{"compound": "KNiS2", "space_group": "I-42d, tetragonal", "method": "r2SCAN meta-GGA", "crystallographic density Dx [g/cm^3]": 2.89, "cohesive energy [eV/atom]": 3.58, "D(EF) [per eV per atom]": 0.096}
{"compound": "RbLiGe2S5", "space_group": "P2221", "method": "DD-r2SCANH with spin-orbit coupling", "offset of the lowest direct gap above the band gap computed with DD-r²SCANH [eV]": 0.05}